Calculated properties

Formula; Symmetry; Case; Theory; Remark; Result
titanium nitride (TiN); Fm-3m; fluorine atoms randomly occupying nitrogen lattice sites, c = 2.9/100 per lattice site, or 6% relative to N sites only; r2SCAN on PBEsol geometries; -; g(EF), electronic density of states per atom at the Fermi level 0.40 states/(eV atom)
RhSi; Pnma; free-standing 0.79 nm diameter [100] nanowire, 20 atoms per repeat, as Rh10Si10; PBEsol on rescaled r2SCAN geometries; partly reconstructed from the ideal cut; electronic DOS per atom at the Fermi energy (smearing applied, Fermi energy in the bandgap) 0.114 states/(eV atom)
nickel monoaluminide (NiAl); Pm-3m; rhenium atoms randomly occupying nickel lattice sites, c = 2.8/100 per lattice site, or 6% relative to Ni sites only; r2SCAN on PBEsol geometries; -; g(EF), electronic density of states per atom at the Fermi level 0.40 states/(eV atom)
Al₃Hf; I4/mmm; free-standing [110] nanowire (d = 0.56 nm), D0_22, 8-atom repeat unit (Al₆Hf₂); PBEsol + non-self-consistent spin-orbit coupling on rescaled r2SCAN geometries; "partly reconstructed from the ideal cut; functionals differ widely on its moments"; g(EF), electronic density of states per atom at the Fermi level 0.888 states/(eV atom)